Simulation summary

tetragonal RbTlCl₂ [P4/mmm, #123]
functional: the Bethe-Salpeter equation (on r2SCAN's bands)
binding energy of the lowest singlet exciton by the Bethe-Salpeter equation: 0.415 eV
height of the first bright exciton above the lowest singlet: 0.000 meV
total oscillator strength of the first bright exciton: 1.53 per nm³
best-polarised oscillator strength of the first bright exciton: 2.3 per nm³

hexagonal Pb₂NbMoS₄ [P6̄m2, #187]
functional: r2SCAN, from the optical spectrum
plasma energy of the free electrons: 4.76 eV

AgGaSiTe4 [I-4]
functional: r2SCAN+rVV10
volume: 31.0 Å³/atom

CaPdBN [P4/nmm]
functional: anisotropic Eliashberg theory in PBEsol
superconducting temperature by anisotropic Eliashberg theory: 0.4 K

rhombohedral sodium vanadium trioxide [R3c, #161]
functional: LDA
formation energy: -2.52 eV/atom
expt.: NaVO3 (monoclinic, C2/c): formation enthalpy -1147 kJ/mol (298 K)

monoclinic Tl₂HfSe₃ [P2₁/m, #11]
functional: HSE06
calculated least direct gap: 1.10 eV

orthorhombic PbLuCuSe₂S [Pnma, #62]
functional: r2SCAN
density: 7.41 g/cm³
energy above competing phases: 19 meV/atom
cohesive energy: 4.36 eV/atom

monoclinic Ba₂PdP₃ [P2₁/c, #14]
functional: r2SCAN+rVV10, from the optical spectrum
plasma energy of the free electrons: 1.83 eV

B2 MgAg [Pm-3m]
functional: r2SCAN
plasma energy in r2SCAN: 8.62 eV
resistivity at 300 K of a square wire 8 nm wide in r2SCAN: 12.8 μΩ cm
phonon-limited resistivity at 77 K by Ziman's formula: 0.72 μΩ cm
rise of the phonon-limited resistivity with temperature at 300 K in r2SCAN: 0.35 % per K
Drude lifetime of the electrons at 300 K in r2SCAN: 17.6 fs
ratio of the highest to the lowest resistivity by direction in r2SCAN: 1

trigonal Na₃Ba₂N [P3̄m1, #164]
functional: r2SCAN
phonon-limited resistivity at 300 K: 19.6 μΩ cm

beta-PrIr₂Si₂
functional: r2SCAN
formation energy: -1.10 eV/atom

tetragonal BaAgSF [P4/nmm, #129]
functional: r2SCAN+rVV10
density: 5.95 g/cm³
energy above competing phases: -53 meV/atom
cohesive energy: 4.64 eV/atom

orthorhombic potassium aurate(III) [Cmcm, #63]
functional: HSE06
calculated least direct gap: 3.73 eV

orthorhombic Cs₃H(SH)₂ [Amm2, #38]
functional: r2SCAN
net magnetic moment: 0.00 μB/atom

monoclinic CoAlV₂O₈ [P2, #3]
functional: HSE06
calculated band gap: 2.26 eV

hexagonal BaPb₂Cl₃F₃ [P6̄2m, #189]
functional: HSE06
electronic permittivity: 3.91
lowest optical vibration: -36 cm⁻¹
top vibration frequency: 261 cm⁻¹